Compound	Space group	Case	Theory	Remark	Highest phonon wavenumber at q = 0 (without LO–TO splitting) [cm^-1]
hexagonal Co3N	-	-2.25% biaxial strain in (11-20), no Poisson relaxation	DFT-PBEsol	without LO-TO splitting	646
HfAuCuZn	F-43m	-	DFT-PBEsol	without LO-TO splitting	155
ZrPdNiGe	F-43m	-	DFT-PBEsol	without LO-TO splitting	187
La4SiGeS2	I-4m2, tetragonal	-	PET-OMat-S (machine-learned potential)	without LO-TO splitting	225
Y3InN	Pm-3m, cubic	+0.75% isotropic strain within the (001) plane	BEEF-vdW	without LO-TO splitting	396
CaPbF6	Fm-3m	at 4 GPa	DFT-PBEsol	without LO-TO splitting	615
BaP2B2O7	R-3m, rhombohedral	-	PET-OMAD-S (machine-learned potential)	without LO-TO splitting	1334
B2 CoAl	Pm-3m	+4.5% shear strain between [001] and [110]	PET-OMat-S (machine-learned potential)	without LO-TO splitting	360